Simulation summary

| compound | case | theory | remark | result |
|---|---|---|---|---|
| a free-standing (001) film of 6 cation layers cut from tetragonal (P42/nmc) Hf0.5Zr0.5O2 | indexed on a 3.6 × 3.6 × 5.2 Å cell, Hf and Zr in alternate planes, with 2 × (O added as a peroxide) on each face per 26 Å² cell | HSE06 on r2SCAN+rVV10 geometries | not checked against measurements; the k-mesh can miss a band edge | E_ea relative to the bulk conduction-band edge (mean of both sides) 4.30 eV |
| freestanding (10-10)-oriented film of wurtzite ZnO (P63mc, 6 cation layers thick) | 2×1 slab model with a 34 Å² cross section, 2 HF added to each of its two faces | r2SCAN+rVV10 | not checked against measurements; sensitive to the arrangement of H; the k-mesh can miss a band edge | E_ea relative to the bulk conduction-band edge (mean of both sides) 6.88 eV |
| a free-standing (111) film of 5 cation layers cut from polar orthorhombic (Pca21) ZrO2 | polar axis c, at +1.5% biaxial strain, with 1 × (OH⁻ added on the positive face and H⁺ added on the negative face) per 47 Å² cell | one-shot HSE06 on r2SCAN+rVV10 orbitals and geometries | not checked against measurements; sensitive to the arrangement of H; the k-mesh can miss a band edge | electron affinity of the P+ face measured from the bulk E_C 2.05 eV; electron affinity from the bulk CBM at the negative polar surface 1.53 eV |
| a free-standing (101) film of 8 cation layers cut from polar orthorhombic (Pca21) HfO2 | polar axis c, with 1 × (F⁻ added on the positive face and O replaced by F on the negative face) per 36 Å² cell | one-shot HSE06 on r2SCAN+rVV10 orbitals and geometries | not checked against measurements; the k-mesh can miss a band edge | electron affinity of the P+ face measured from the bulk E_C 1.68 eV; electron affinity from the bulk CBM at the negative polar surface 2.29 eV |
| a free-standing (100) film of 9 cation layers cut from anatase (I41/amd) TiO2 | bare | one-shot HSE06 on r2SCAN+rVV10 orbitals and geometries | not checked against measurements; one-shot gaps come out too wide in this compound; the k-mesh can miss a band edge | electron affinity averaged over both surfaces 3.95 eV; calculated E_g (counting any surface states) 4.12 eV |
| free-standing α-Al2O3(11-20) slab (corundum, R-3c) with 4 cation layers | indexed with a = 4.8 Å, b = 4.8 Å, c = 13.0 Å, no adsorbates | r2SCAN+rVV10 | not checked against measurements; the k-mesh can miss a band edge | E_ea relative to the bulk conduction-band edge (mean of both sides) 1.70 eV |
| free-standing (100)-cut slab of CaF₂-type CeO2 (Fm-3m) containing 3 cation planes | no adsorbates | one-shot HSE06 on r2SCAN+rVV10 orbitals and geometries | not checked against measurements; one-shot gaps come out too wide in this compound; the k-mesh can miss a band edge | E_ea relative to the bulk conduction-band edge (mean of both sides) 3.57 eV |